Relaxed structures from a DFT study of Sb substituting for Si at the coincidence interface of Si-terminated CoSi2(111) with two sheets of graphene

They can include metastable forms and reference structures, such as a clean host or a free molecule. Learned potentials proposed many of the starting structures, and made any amorphous part.

A periodic cell (Co32SbSi63), relaxed in r2SCAN+rVV10:
96
Lattice="10.6141 0 0 0 10.6141 0 0 0 10.6141" pbc="T T T"
Si 1.321 1.328 1.322
Si 3.883 1.333 1.326
Sb 6.628 1.33 1.322
Si 9.371 1.333 1.324
Si 1.32 3.994 1.325
Si 3.959 3.997 1.318
Si 9.296 3.997 1.323
Si 6.626 4.076 1.326
Si 1.321 6.635 1.321
Si 3.966 6.639 1.326
Si 6.628 6.636 1.321
Si 9.288 6.64 1.326
Si 6.628 9.201 1.326
Si 1.32 9.286 1.325
Si 3.96 9.274 1.324
Si 9.297 9.274 1.318
Co 0.001 2.666 2.658
Co 5.245 2.712 2.705
Co 2.639 5.318 2.652
Co 7.962 5.318 2.658
Co 0.002 7.957 2.651
Co 5.292 7.957 2.659
Co 2.64 10.61 2.658
Co 8.009 10.563 2.704
Si 1.32 1.333 3.985
Si 3.96 1.325 3.99
Si 9.296 1.33 3.989
Si 1.322 3.987 3.98
Si 3.948 4.012 4.004
Si 6.63 3.997 3.989
Si 9.284 3.991 3.983
Si 1.319 6.64 3.984
Si 3.969 6.635 3.98
Si 6.627 6.64 3.986
Si 9.286 6.636 3.979
Si 1.321 9.284 3.98
Si 3.969 9.289 3.983
Si 6.626 9.274 3.989
Si 9.305 9.268 4.004
Si 6.625 1.334 4.069
Co 0.002 0.002 5.311
Co 2.639 2.659 5.311
Co 7.962 2.666 5.31
Co 5.298 5.319 5.312
Co 10.611 5.314 5.306
Co 2.644 7.961 5.307
Co 7.956 7.957 5.311
Co 5.293 10.61 5.311
Si 1.321 1.328 6.629
Si 3.966 1.333 6.632
Si 6.628 1.328 6.629
Si 9.288 1.333 6.631
Si 1.319 3.992 6.632
Si 3.97 3.986 6.628
Si 6.627 3.994 6.632
Si 9.287 3.987 6.629
Si 1.321 6.635 6.628
Si 3.968 6.64 6.633
Si 6.628 6.635 6.628
Si 9.285 6.64 6.632
Si 1.32 9.289 6.632
Si 3.97 9.283 6.629
Si 6.627 9.286 6.632
Si 9.287 9.283 6.628
Co 2.64 0.002 7.949
Co 0.002 2.659 7.949
Co 7.956 5.319 7.949
Co 5.299 7.956 7.95
Co 7.963 10.61 7.95
Co 5.293 2.665 7.95
Co 2.644 5.314 7.954
Co 10.612 7.961 7.954
Si 6.628 1.333 9.195
Si 1.32 1.333 9.278
Si 3.961 1.329 9.268
Si 9.297 1.325 9.267
Si 1.321 3.986 9.277
Si 3.969 3.99 9.282
Si 6.626 3.996 9.267
Si 9.306 4.012 9.26
Si 1.32 6.64 9.281
Si 3.97 6.636 9.277
Si 6.627 6.64 9.279
Si 9.287 6.635 9.276
Si 1.322 9.284 9.277
Si 3.949 9.268 9.261
Si 6.631 9.274 9.266
Si 9.285 9.289 9.281
Co 2.64 2.665 10.603
Co 8.009 2.712 10.555
Co 0.001 5.319 10.608
Co 5.293 5.317 10.603
Co 2.64 7.956 10.609
Co 7.963 7.957 10.602
Co 0.001 10.61 10.603
Co 5.247 10.562 10.556

A periodic cell (C84Co36SbSi71), relaxed in r2SCAN+rVV10 with the first 69 atoms held:
192
Lattice="5.6295 9.7506 0 -11.259 0 0 0 0 20.6422" pbc="T T T"
C -9.938 0.454 15.361
C -2.432 0.453 15.366
C -4.844 0.918 15.366
C -1.091 0.918 15.361
C -7.257 1.382 15.364
C -3.504 1.382 15.369
C -9.669 1.847 15.358
C -5.916 1.847 15.364
C -8.33 2.31 15.364
C -0.823 2.311 15.358
C -3.235 2.775 15.366
C 0.517 2.775 15.361
C -5.648 3.239 15.358
C -1.894 3.239 15.364
C -8.061 3.704 15.366
C -4.308 3.704 15.361
C -6.72 4.168 15.361
C 0.786 4.169 15.366
C -1.627 4.632 15.364
C 2.126 4.632 15.369
C -4.04 5.097 15.358
C -0.287 5.098 15.364
C -6.452 5.561 15.358
C -2.7 5.56 15.364
C -5.112 6.025 15.361
C 2.394 6.025 15.366
C -0.019 6.489 15.358
C 3.735 6.489 15.364
C -2.432 6.954 15.366
C 1.321 6.954 15.361
C -4.844 7.419 15.366
C -1.091 7.419 15.361
C -3.504 7.883 15.369
C 4.002 7.883 15.364
C -5.916 8.348 15.364
C 1.59 8.347 15.358
C -0.823 8.812 15.358
C 2.929 8.811 15.364
C -3.236 9.276 15.366
C 0.517 9.275 15.361
C -1.895 9.74 15.364
C 5.611 9.74 15.358
Si -9.134 0.296 18.769
Si -5.378 0.299 18.769
Si -1.629 0.3 18.769
Si -3.504 3.547 18.769
Si 0.252 3.55 18.769
Si -7.258 3.551 18.769
Si -5.378 6.8 18.769
Si -1.629 6.801 18.769
Si 2.125 6.797 18.769
Co -9.133 2.464 19.424
Co -5.382 2.466 19.424
Co -1.626 2.467 19.424
Co -7.255 5.717 19.424
Co -3.503 5.714 19.424
Co 0.248 5.716 19.424
Co -5.382 8.966 19.424
Co -1.626 8.968 19.424
Co 2.126 8.964 19.424
Si -7.257 1.382 20.189
Si -3.504 1.382 20.186
Si 0.249 1.382 20.189
Si -5.38 4.632 20.189
Si -1.627 4.632 20.189
Si 2.126 4.632 20.186
Si -3.504 7.883 20.186
Si 0.249 7.883 20.189
Si 4.002 7.883 20.189
Si -9.135 2.464 1.067
Si -5.382 2.464 1.067
Si -1.629 2.465 1.067
Si -7.258 5.713 1.066
Si -3.504 5.713 1.066
Si 0.247 5.714 1.066
Si -5.381 8.965 1.067
Si -1.628 8.965 1.067
Si 2.123 8.965 1.067
Co -7.257 1.381 1.838
Co -3.504 1.382 1.84
Co 0.249 1.382 1.841
Co -5.38 4.631 1.842
Co -1.628 4.631 1.835
Co 2.124 4.631 1.84
Co -3.503 7.881 1.839
Co 0.247 7.881 1.842
Co 4.002 7.881 1.84
Si -9.133 0.298 2.575
Si -5.382 0.298 2.575
Si -1.628 0.298 2.571
Si -7.258 3.547 2.575
Si -3.502 3.549 2.579
Si 0.246 3.549 2.579
Si -5.381 6.798 2.571
Si -1.628 6.796 2.579
Si 2.125 6.798 2.57
Si -7.27 1.37 4.133
Si -3.517 1.372 4.141
Si 0.236 1.372 4.142
Si -5.391 4.619 4.143
Si -1.64 4.62 4.127
Si 2.11 4.619 4.141
Si -3.515 7.869 4.141
Si 0.234 7.869 4.143
Si 3.989 7.87 4.14
Co -9.144 0.287 4.873
Co -5.396 0.287 4.873
Co -1.641 0.286 4.869
Co -7.27 3.534 4.873
Co -3.513 3.539 4.879
Co 0.232 3.539 4.879
Co -5.394 6.788 4.868
Co -1.641 6.782 4.879
Co 2.113 6.787 4.868
Si -9.146 2.453 5.646
Si -5.394 2.453 5.646
Si -7.269 5.703 5.645
Si -5.392 8.955 5.645
Si -1.64 8.954 5.646
Si 2.112 8.954 5.645
Si -1.64 2.449 5.656
Si -3.52 5.706 5.656
Si 0.24 5.706 5.656
Si -9.146 0.286 7.17
Si -5.395 0.286 7.17
Si -1.641 0.28 7.165
Si -7.271 3.535 7.171
Si -3.525 3.531 7.163
Si 0.243 3.531 7.163
Si -5.398 6.788 7.165
Si -1.641 6.794 7.162
Si 2.116 6.788 7.165
Co -1.642 2.414 7.939
Co -9.149 2.452 7.933
Co -5.394 2.452 7.934
Co -7.271 5.711 7.93
Co -3.55 5.72 7.938
Co 0.267 5.72 7.939
Co -5.402 8.947 7.931
Co 2.119 8.947 7.93
Co -1.641 8.95 7.934
Si -7.273 1.367 8.586
Si -3.536 1.352 8.566
Si 0.252 1.351 8.568
Si -5.417 4.611 8.567
Si 2.134 4.611 8.565
Si -3.523 7.892 8.566
Si 0.24 7.891 8.567
Si 3.987 7.868 8.598
Sb -1.642 4.619 9.055
C -6.268 0.437 12.015
C -2.515 0.438 12.026
C -8.682 0.902 12.015
C -4.928 0.901 12.021
C -7.341 1.366 12.009
C 0.165 1.366 12.043
C -9.753 1.831 12.034
C -4.661 2.294 12.037
C -7.072 2.76 12.014
C -5.733 3.223 12.032
C 1.774 3.223 12.039
C -8.145 3.688 12.021
C -5.465 4.616 12.04
C -7.877 5.081 12.021
C -6.537 5.545 12.024
C 2.309 6.01 12.027
C -6.268 6.937 12.015
C -4.929 7.402 12.026
C 2.577 7.402 12.016
C 0.165 7.867 12.043
C 3.918 7.867 12.006
C -2.247 8.332 12.039
C 1.506 8.331 12.024
C -4.661 8.795 12.021
C -0.908 8.796 12.034
C -3.32 9.26 12.021
C 4.187 9.26 12.016
C 1.774 9.724 12.021
C 5.527 9.723 12.024
C -2.247 1.83 12.058
C -0.907 2.294 12.074
C -3.321 2.758 12.067
C -0.637 3.685 12.103
C -3.054 4.152 12.099
C 0.702 4.152 12.071
C -1.712 4.616 12.12
C -4.125 5.081 12.07
C 0.969 5.545 12.059
C -1.443 6.012 12.101
C -3.856 6.474 12.056
C -0.103 6.474 12.074
C -2.516 6.939 12.068

A periodic cell (C84Co36SbSi71), relaxed in r2SCAN+rVV10 with the first 69 atoms held:
192
Lattice="5.6295 9.7506 0 -11.259 0 0 0 0 20.6422" pbc="T T T"
C -9.938 0.454 15.361
C -2.432 0.453 15.366
C -4.844 0.918 15.366
C -1.091 0.918 15.361
C -7.257 1.382 15.364
C -3.504 1.382 15.369
C -9.669 1.847 15.358
C -5.916 1.847 15.364
C -8.33 2.31 15.364
C -0.823 2.311 15.358
C -3.235 2.775 15.366
C 0.517 2.775 15.361
C -5.648 3.239 15.358
C -1.894 3.239 15.364
C -8.061 3.704 15.366
C -4.308 3.704 15.361
C -6.72 4.168 15.361
C 0.786 4.169 15.366
C -1.627 4.632 15.364
C 2.126 4.632 15.369
C -4.04 5.097 15.358
C -0.287 5.098 15.364
C -6.452 5.561 15.358
C -2.7 5.56 15.364
C -5.112 6.025 15.361
C 2.394 6.025 15.366
C -0.019 6.489 15.358
C 3.735 6.489 15.364
C -2.432 6.954 15.366
C 1.321 6.954 15.361
C -4.844 7.419 15.366
C -1.091 7.419 15.361
C -3.504 7.883 15.369
C 4.002 7.883 15.364
C -5.916 8.348 15.364
C 1.59 8.347 15.358
C -0.823 8.812 15.358
C 2.929 8.811 15.364
C -3.236 9.276 15.366
C 0.517 9.275 15.361
C -1.895 9.74 15.364
C 5.611 9.74 15.358
Si -9.134 0.296 18.769
Si -5.378 0.299 18.769
Si -1.629 0.3 18.769
Si -3.504 3.547 18.769
Si 0.252 3.55 18.769
Si -7.258 3.551 18.769
Si -5.378 6.8 18.769
Si -1.629 6.801 18.769
Si 2.125 6.797 18.769
Co -9.133 2.464 19.424
Co -5.382 2.466 19.424
Co -1.626 2.467 19.424
Co -7.255 5.717 19.424
Co -3.503 5.714 19.424
Co 0.248 5.716 19.424
Co -5.382 8.966 19.424
Co -1.626 8.968 19.424
Co 2.126 8.964 19.424
Si -7.257 1.382 20.189
Si -3.504 1.382 20.186
Si 0.249 1.382 20.189
Si -5.38 4.632 20.189
Si -1.627 4.632 20.189
Si 2.126 4.632 20.186
Si -3.504 7.883 20.186
Si 0.249 7.883 20.189
Si 4.002 7.883 20.189
Si -9.134 2.463 1.066
Si -5.383 2.465 1.067
Si -1.626 2.465 1.067
Si -7.257 5.714 1.066
Si -3.505 5.715 1.066
Si 0.248 5.714 1.066
Si -5.38 8.963 1.066
Si -1.629 8.963 1.066
Si 2.125 8.962 1.067
Co -7.259 1.38 1.842
Co -3.504 1.381 1.837
Co 0.25 1.38 1.842
Co -5.381 4.632 1.842
Co -1.627 4.632 1.842
Co 2.126 4.631 1.835
Co -3.504 7.881 1.833
Co 0.248 7.88 1.842
Co 4.003 7.88 1.842
Si -9.134 0.294 2.58
Si -5.38 0.297 2.569
Si -1.628 0.298 2.57
Si -7.258 3.548 2.575
Si -3.504 3.547 2.57
Si 0.25 3.548 2.575
Si -5.378 6.799 2.58
Si -1.63 6.799 2.58
Si 2.125 6.796 2.575
Si -7.272 1.367 4.142
Si -3.516 1.369 4.138
Si 0.239 1.368 4.142
Si -5.393 4.621 4.143
Si -1.64 4.621 4.142
Si 2.114 4.619 4.132
Si -3.516 7.869 4.125
Si 0.234 7.868 4.143
Si 3.992 7.868 4.143
Co -9.146 0.281 4.88
Co -5.392 0.286 4.867
Co -1.641 0.286 4.867
Co -7.272 3.536 4.873
Co -3.516 3.534 4.867
Co 0.239 3.537 4.873
Co -5.389 6.788 4.88
Co -1.644 6.788 4.88
Co 2.113 6.783 4.873
Si -9.145 2.453 5.646
Si -5.393 2.453 5.645
Si -1.638 2.453 5.644
Si -7.269 5.702 5.646
Si 0.238 5.702 5.646
Si 2.114 8.952 5.644
Si -3.516 5.698 5.654
Si -5.396 8.955 5.654
Si -1.635 8.955 5.654
Si -9.146 0.292 7.163
Si -5.388 0.288 7.163
Si -1.645 0.287 7.164
Si -7.27 3.534 7.171
Si -3.516 3.529 7.164
Si 0.237 3.535 7.17
Si -5.4 6.781 7.164
Si -1.633 6.78 7.164
Si 2.114 6.784 7.171
Co -9.147 2.449 7.933
Co -5.385 2.446 7.93
Co -1.648 2.445 7.93
Co -7.269 5.7 7.933
Co -3.517 5.662 7.935
Co 0.235 5.701 7.934
Co -5.427 8.969 7.934
Co -1.607 8.97 7.935
Co 2.112 8.959 7.929
Si -7.265 1.39 8.572
Si -3.517 1.367 8.59
Si 0.231 1.389 8.566
Si -5.411 4.601 8.566
Si -1.623 4.6 8.572
Si 2.112 4.616 8.578
Si 0.258 7.861 8.565
Si 3.966 7.86 8.571
Sb -3.517 7.867 9.052
C -6.261 0.432 12.039
C -2.509 0.433 12.019
C -4.921 0.896 12.02
C -7.334 1.361 12.035
C 0.172 1.361 12.044
C -9.747 1.826 12.043
C -2.24 1.826 12.019
C -4.654 2.29 12.019
C -0.901 2.29 12.026
C -7.065 2.755 12.021
C -3.313 2.754 12.019
C -5.726 3.218 12.026
C 1.781 3.218 12.021
C -8.138 3.683 12.018
C -0.632 3.682 12.021
C -3.045 4.147 12.037
C 0.708 4.147 12.018
C -5.458 4.611 12.044
C -1.704 4.611 12.035
C -7.87 5.076 12.021
C -6.53 5.54 12.043
C 0.976 5.54 12.022
C 2.316 6.004 12.018
C -0.096 6.468 12.045
C 2.584 7.397 12.02
C 0.173 7.861 12.047
C 3.925 7.861 12.033
C 1.513 8.326 12.026
C 4.193 9.255 12.037
C 1.781 9.718 12.019
C -8.675 0.898 12.06
C -4.117 5.075 12.065
C -1.435 6.004 12.062
C -3.849 6.467 12.106
C -6.262 6.932 12.059
C -2.507 6.932 12.106
C -4.923 7.396 12.102
C -2.239 8.327 12.109
C -4.655 8.791 12.105
C -0.9 8.79 12.069
C -3.313 9.256 12.105
C 5.533 9.719 12.064

A periodic cell (C84Co36SbSi71), relaxed in r2SCAN+rVV10 with the first 69 atoms held:
192
Lattice="5.6295 9.7506 0 -11.259 0 0 0 0 20.6422" pbc="T T T"
C -9.938 0.454 15.361
C -2.432 0.453 15.366
C -4.844 0.918 15.366
C -1.091 0.918 15.361
C -7.257 1.382 15.364
C -3.504 1.382 15.369
C -9.669 1.847 15.358
C -5.916 1.847 15.364
C -8.33 2.31 15.364
C -0.823 2.311 15.358
C -3.235 2.775 15.366
C 0.517 2.775 15.361
C -5.648 3.239 15.358
C -1.894 3.239 15.364
C -8.061 3.704 15.366
C -4.308 3.704 15.361
C -6.72 4.168 15.361
C 0.786 4.169 15.366
C -1.627 4.632 15.364
C 2.126 4.632 15.369
C -4.04 5.097 15.358
C -0.287 5.098 15.364
C -6.452 5.561 15.358
C -2.7 5.56 15.364
C -5.112 6.025 15.361
C 2.394 6.025 15.366
C -0.019 6.489 15.358
C 3.735 6.489 15.364
C -2.432 6.954 15.366
C 1.321 6.954 15.361
C -4.844 7.419 15.366
C -1.091 7.419 15.361
C -3.504 7.883 15.369
C 4.002 7.883 15.364
C -5.916 8.348 15.364
C 1.59 8.347 15.358
C -0.823 8.812 15.358
C 2.929 8.811 15.364
C -3.236 9.276 15.366
C 0.517 9.275 15.361
C -1.895 9.74 15.364
C 5.611 9.74 15.358
Si -9.134 0.296 18.769
Si -5.378 0.299 18.769
Si -1.629 0.3 18.769
Si -3.504 3.547 18.769
Si 0.252 3.55 18.769
Si -7.258 3.551 18.769
Si -5.378 6.8 18.769
Si -1.629 6.801 18.769
Si 2.125 6.797 18.769
Co -9.133 2.464 19.424
Co -5.382 2.466 19.424
Co -1.626 2.467 19.424
Co -7.255 5.717 19.424
Co -3.503 5.714 19.424
Co 0.248 5.716 19.424
Co -5.382 8.966 19.424
Co -1.626 8.968 19.424
Co 2.126 8.964 19.424
Si -7.257 1.382 20.189
Si -3.504 1.382 20.186
Si 0.249 1.382 20.189
Si -5.38 4.632 20.189
Si -1.627 4.632 20.189
Si 2.126 4.632 20.186
Si -3.504 7.883 20.186
Si 0.249 7.883 20.189
Si 4.002 7.883 20.189
Si -9.134 2.463 1.067
Si -5.382 2.465 1.066
Si -1.628 2.464 1.067
Si -7.256 5.714 1.066
Si -3.506 5.713 1.066
Si 0.248 5.712 1.066
Si -5.382 8.964 1.067
Si -1.63 8.965 1.067
Si 2.126 8.964 1.067
Co -7.257 1.382 1.842
Co -3.504 1.382 1.839
Co 0.249 1.381 1.837
Co -5.381 4.631 1.835
Co -1.629 4.63 1.842
Co 2.127 4.63 1.84
Co -3.505 7.88 1.84
Co 0.249 7.881 1.839
Co 4.003 7.88 1.842
Si -9.135 0.297 2.575
Si -5.38 0.297 2.57
Si -1.627 0.298 2.575
Si -7.255 3.549 2.579
Si -3.506 3.548 2.579
Si 0.249 3.546 2.574
Si -5.38 6.795 2.579
Si -1.628 6.798 2.57
Si 2.126 6.797 2.57
Si -7.269 1.371 4.143
Si -3.516 1.371 4.141
Si 0.237 1.369 4.133
Si -5.392 4.619 4.127
Si -1.642 4.618 4.142
Si 2.116 4.618 4.141
Si -3.519 7.867 4.141
Si 0.237 7.869 4.14
Si 3.992 7.868 4.142
Co -9.148 0.286 4.873
Co -5.393 0.285 4.868
Co -1.638 0.287 4.873
Co -7.265 3.537 4.879
Co -3.52 3.537 4.879
Co 0.237 3.533 4.872
Co -5.393 6.782 4.879
Co -1.639 6.786 4.867
Co 2.113 6.786 4.868
Si -9.146 2.452 5.646
Si -1.638 2.452 5.646
Si 0.238 5.702 5.644
Si -5.392 8.954 5.646
Si -1.64 8.953 5.644
Si 2.115 8.953 5.644
Si -5.392 2.449 5.656
Si -7.272 5.705 5.655
Si -3.512 5.705 5.655
Si -9.145 0.284 7.17
Si -5.393 0.28 7.165
Si -1.639 0.284 7.17
Si -7.277 3.529 7.163
Si -3.508 3.53 7.162
Si 0.236 3.534 7.17
Si -5.394 6.793 7.162
Si -1.636 6.786 7.164
Si 2.11 6.787 7.165
Co -9.146 2.45 7.933
Co -5.393 2.413 7.938
Co -1.641 2.451 7.933
Co -7.302 5.718 7.936
Co -3.485 5.719 7.936
Co 0.236 5.71 7.93
Co -5.393 8.949 7.934
Co -1.632 8.946 7.93
Co 2.105 8.946 7.929
Si -3.499 1.35 8.566
Si -7.288 1.351 8.573
Si 0.235 1.366 8.579
Si -1.618 4.61 8.572
Si 2.09 4.609 8.564
Si -3.511 7.89 8.565
Si 0.236 7.867 8.591
Si 3.983 7.89 8.572
Sb -5.393 4.617 9.053
C -6.267 0.428 12.03
C -2.515 0.429 12.021
C -8.681 0.893 12.019
C -4.927 0.893 12.04
C -7.34 1.357 12.033
C 0.166 1.357 12.016
C -9.752 1.822 12.02
C -2.246 1.822 12.03
C -0.906 2.286 12.022
C 1.775 3.214 12.028
C -0.637 3.678 12.02
C 0.702 4.143 12.02
C -1.71 4.608 12.036
C 0.97 5.536 12.024
C -1.442 6.001 12.031
C 2.31 6.001 12.039
C -0.102 6.464 12.022
C -2.514 6.929 12.041
C 2.578 7.394 12.029
C 0.166 7.858 12.021
C 3.919 7.858 12.034
C -2.246 8.323 12.025
C 1.507 8.322 12.021
C -4.66 8.786 12.029
C -0.907 8.787 12.023
C -3.319 9.251 12.021
C 4.188 9.252 12.02
C 1.775 9.715 12.024
C 5.527 9.715 12.021
C -4.66 2.285 12.076
C -7.072 2.75 12.07
C -3.319 2.75 12.061
C -5.732 3.212 12.112
C -8.144 3.679 12.059
C -3.05 4.144 12.073
C -5.463 4.608 12.136
C -7.877 5.073 12.074
C -4.121 5.073 12.114
C -6.538 5.538 12.112
C -3.854 6.465 12.077
C -6.268 6.929 12.072
C -4.927 7.393 12.061

A periodic cell (C84Co36SbSi71), relaxed in r2SCAN+rVV10 with the first 69 atoms held:
192
Lattice="5.6295 9.7506 0 -11.259 0 0 0 0 20.6422" pbc="T T T"
C -9.938 0.454 15.361
C -2.432 0.453 15.366
C -4.844 0.918 15.366
C -1.091 0.918 15.361
C -7.257 1.382 15.364
C -3.504 1.382 15.369
C -9.669 1.847 15.358
C -5.916 1.847 15.364
C -8.33 2.31 15.364
C -0.823 2.311 15.358
C -3.235 2.775 15.366
C 0.517 2.775 15.361
C -5.648 3.239 15.358
C -1.894 3.239 15.364
C -8.061 3.704 15.366
C -4.308 3.704 15.361
C -6.72 4.168 15.361
C 0.786 4.169 15.366
C -1.627 4.632 15.364
C 2.126 4.632 15.369
C -4.04 5.097 15.358
C -0.287 5.098 15.364
C -6.452 5.561 15.358
C -2.7 5.56 15.364
C -5.112 6.025 15.361
C 2.394 6.025 15.366
C -0.019 6.489 15.358
C 3.735 6.489 15.364
C -2.432 6.954 15.366
C 1.321 6.954 15.361
C -4.844 7.419 15.366
C -1.091 7.419 15.361
C -3.504 7.883 15.369
C 4.002 7.883 15.364
C -5.916 8.348 15.364
C 1.59 8.347 15.358
C -0.823 8.812 15.358
C 2.929 8.811 15.364
C -3.236 9.276 15.366
C 0.517 9.275 15.361
C -1.895 9.74 15.364
C 5.611 9.74 15.358
Si -9.134 0.296 18.769
Si -5.378 0.299 18.769
Si -1.629 0.3 18.769
Si -3.504 3.547 18.769
Si 0.252 3.55 18.769
Si -7.258 3.551 18.769
Si -5.378 6.8 18.769
Si -1.629 6.801 18.769
Si 2.125 6.797 18.769
Co -9.133 2.464 19.424
Co -5.382 2.466 19.424
Co -1.626 2.467 19.424
Co -7.255 5.717 19.424
Co -3.503 5.714 19.424
Co 0.248 5.716 19.424
Co -5.382 8.966 19.424
Co -1.626 8.968 19.424
Co 2.126 8.964 19.424
Si -7.257 1.382 20.189
Si -3.504 1.382 20.186
Si 0.249 1.382 20.189
Si -5.38 4.632 20.189
Si -1.627 4.632 20.189
Si 2.126 4.632 20.186
Si -3.504 7.883 20.186
Si 0.249 7.883 20.189
Si 4.002 7.883 20.189
Si -9.135 2.463 1.067
Si -5.383 2.463 1.069
Si -1.627 2.463 1.069
Si -7.26 5.716 1.067
Si -3.505 5.715 1.069
Si 0.25 5.715 1.067
Si -5.382 8.964 1.067
Si -1.629 8.965 1.067
Si 2.124 8.961 1.067
Co -7.257 1.381 1.843
Co -3.504 1.376 1.837
Co 0.248 1.381 1.843
Co -5.385 4.634 1.839
Co -1.624 4.634 1.839
Co 2.125 4.63 1.841
Co -3.504 7.881 1.841
Co 0.248 7.881 1.843
Co 4.002 7.882 1.842
Si -9.134 0.297 2.576
Si -5.381 0.297 2.581
Si -1.628 0.296 2.581
Si -7.259 3.548 2.581
Si -3.504 3.548 2.558
Si 0.25 3.548 2.581
Si -5.382 6.799 2.581
Si -1.627 6.798 2.582
Si 2.125 6.797 2.574
Si -7.277 1.365 4.138
Si -3.517 1.362 4.138
Si 0.244 1.365 4.138
Si -5.399 4.623 4.139
Si -1.634 4.623 4.138
Si 2.113 4.619 4.143
Si -3.517 7.879 4.136
Si 0.235 7.87 4.144
Si 3.99 7.87 4.144
Co -3.516 3.536 4.824
Co -9.146 0.286 4.88
Co -5.394 0.282 4.884
Co -1.64 0.282 4.884
Co -7.273 3.538 4.884
Co 0.24 3.538 4.884
Co -5.397 6.789 4.884
Co -1.637 6.788 4.884
Co 2.112 6.786 4.868
Si -5.456 2.417 5.642
Si -1.577 2.416 5.642
Si -3.517 5.776 5.642
Si -9.146 2.453 5.663
Si -7.272 5.705 5.656
Si 0.239 5.705 5.657
Si -5.392 8.954 5.662
Si -1.64 8.954 5.663
Si 2.113 8.95 5.656
Si -9.146 0.286 7.177
Si -5.391 0.282 7.194
Si -1.643 0.281 7.194
Si -7.272 3.538 7.194
Sb -3.516 3.535 7.242
Si 0.237 3.539 7.194
Si -5.398 6.785 7.194
Si -1.636 6.785 7.194
Si 2.112 6.784 7.167
Co -9.147 2.455 7.946
Co -7.287 5.71 7.94
Co 0.251 5.71 7.943
Co -5.398 8.949 7.946
Co -1.637 8.949 7.946
Co 2.111 8.931 7.94
Co -5.471 2.407 8.03
Co -1.563 2.406 8.03
Co -3.518 5.791 8.03
Si -7.32 1.339 8.639
Si 0.285 1.339 8.632
Si 2.112 4.614 8.596
Si -3.518 7.926 8.63
Si 0.232 7.87 8.597
Si 3.99 7.869 8.603
Si -3.518 1.26 8.733
Si -5.487 4.67 8.736
Si -1.55 4.671 8.744
C -6.268 0.415 12.021
C -2.515 0.416 12.03
C -8.682 0.88 12.013
C -4.928 0.88 12.03
C -7.341 1.344 12.012
C 0.165 1.344 12.028
C -9.753 1.809 12.022
C -2.247 1.809 12.038
C -4.66 2.273 12.037
C -0.907 2.273 12.037
C -7.072 2.738 12.021
C -3.32 2.737 12.041
C -5.732 3.201 12.037
C 1.774 3.201 12.022
C -8.145 3.666 12.021
C -0.638 3.665 12.034
C -3.052 4.13 12.041
C 0.702 4.13 12.027
C -5.464 4.594 12.04
C -1.711 4.594 12.034
C -7.877 5.059 12.025
C -4.123 5.059 12.043
C -6.537 5.523 12.032
C 0.969 5.523 12.027
C -1.442 5.988 12.034
C 2.309 5.987 12.021
C -3.855 6.451 12.034
C -0.103 6.451 12.033
C -6.268 6.915 12.023
C -2.515 6.916 12.031
C -4.928 7.38 12.025
C 2.577 7.38 12.019
C 0.165 7.845 12.029
C 3.918 7.845 12.015
C -2.247 8.309 12.024
C 1.506 8.309 12.027
C -4.661 8.773 12.021
C -0.907 8.773 12.027
C -3.32 9.237 12.017
C 4.187 9.238 12.021
C 1.774 9.701 12.03
C 5.527 9.701 12.024
